crystal; system; theory; remark; result
cation-codoped polar orthorhombic ZrO2 containing Gd (3.12% of cation sites) and Nb (3.12% of cation sites); stress-free, one Zr30GdNbO64 SQS, homogeneous ferroelectric reversal along the tetragonal-mediated path; r²SCAN+rVV10; "this method missed its lab check; real films switch at far lower fields"; "theoretical intrinsic coercivity from the steepest slope of the polarization-reversal path, forward 9.7 MV/cm; backward-switching intrinsic Ec, from the steepest gradient of the energy–polarization path 9.8 MV/cm"
gas-phase reaction BCl2I → BCl2 + I; -; a collision-limit estimate on PBE0-D3(BJ); not checked against measurements; "upper bound on log10(k∞/s⁻¹) at 200 °C -19.4; upper bound on log10(k∞/s⁻¹) at 300 °C -13.1; upper bound on log10(k∞/s⁻¹) at 400 °C -8.8"
gas-phase dissociative ionization e⁻ + Sn(CH2SiMe3)Cl3 → Sn(CH2SiMe3)Cl2⁺ + Cl + 2 e⁻; -; ωB97M-V//ωB97X-D3(BJ); not checked against measurements; thermodynamic threshold energy at 0 K 11.08 eV
isolated slab with 7 metal-atom layers built from bulk P21/c Hf0.5Zr0.5O2 in the (110) orientation; layered order with Hf and Zr each on every other plane, no surface passivation; r²SCAN+rVV10; not checked against measurements; "mean bond distance from O to its 2 nearest-neighbor cations at the surface where the vacuum level is lower 1.99 Å; average net charge from Bader partitioning for oxygen bonded to 2 cations at the surface with the lower vacuum energy level -1.24 e; mean bond distance from O to its 3 nearest-neighbor cations at the surface where the vacuum level is lower 2.11 Å; average net charge from Bader partitioning for oxygen bonded to 3 cations at the surface with the lower vacuum energy level -1.31 e"